ZnFe2V3O11 (P-1)
functional: PBEsol+DMFT at 600 K with no U on the anions
remark: with a gap that is probably too wide
DMFT absorption onset (α = 5 μm⁻¹) in the insulating state: 2.5 eV
absorption coefficient at a wavelength of 633 nm from dynamical mean-field theory: 1.5 per μm
reflectivity at 633 nm (DMFT): 19 %
paramagnetic-phase gap from DMFT optics: 1.3 eV
fraction of incident solar energy absorbed by the 200 nm insulating layer in DMFT: 29 %

chalcopyrite-type ZnGeP2, temperature: 300
functional: Boltzmann equation in PET-MAD, on a structure that the potential relaxed and DFT didn't
Tr(κ_L)/3 at 300 K (BTE, ML interatomic potential): 39.97 W/m-K
BTE-calculated κ_latt in the direction of easiest heat flow at 300 K (ML interatomic potential): 40.16 W/m-K
lattice thermal conductivity along the least conductive direction at 300 K (BTE, machine-learned potential): 39.60 W/m-K
anisotropy factor κ_lat(max)/κ_lat(min) at T = 300 K from the BTE with MLIP force constants: 1.01
orientation-averaged phonon thermal conductivity at 300 K excluding phonon-isotope scattering (BTE with MLIP force constants): 43.61 W/m-K
average phonon broadening relative to mode frequency at 300 K from the BTE with a machine-learning force field: 0.82 %
measured: thermal conductivity = 0.35 W/(cm K) (chalcopyrite, single crystal)

Y2TeS2 (P-3m1), (0001) surface
functional: r2SCAN+rVV10
E_vac − E_VBM: 6.20 eV

Sc3Hf2Sb3(10-12) slab (P63/mcm)
functional: r2SCAN
E_vac − E_F: 3.70 eV

CsLa2Ti2NbO10 (P4mm)
functional: r2SCAN
density: 5.45 g/cm³
energy relative to the most stable decomposition products: 14 meV atom⁻¹
E_coh: 6.64 eV/atom

InTe (P63/mmc), temperature: 300, mass of: In, mass: 69.7
functional: Boltzmann equation in r2SCAN+rVV10, with In's mass set to 69.7
relative coherence contribution to the lattice thermal conductivity at 300 K (BTE, r2SCAN, one element's mass changed): 0.46 %
r2SCAN BTE 4ph share of heat-carrying phonon scattering at T = 300 K with mass substitution on one element: 19.8 %
phonon mean free path at 50% cumulative lattice thermal conductivity at 300 K (BTE, r2SCAN, one element's mass changed): 85.9 nm
κ_L along a at 300 K (BTE, r2SCAN, one element's mass modified): 8.83 W/m-K
b-direction κ_ph at 300 K from the Peierls–Boltzmann equation at the r²SCAN level, with one element assigned a different atomic mass: 8.83 W/m-K
lattice thermal conductivity along the c axis at 300 K (BTE, r2SCAN, one element's mass modified): 1.37 W/m-K

TaNb2In (Cmmm)
functional: r2SCAN
formation energy from the elements: -0.02 eV/atom

Ti3InH (Pm-3m)
functional: r2SCAN
bulk modulus B_0: 114 GPa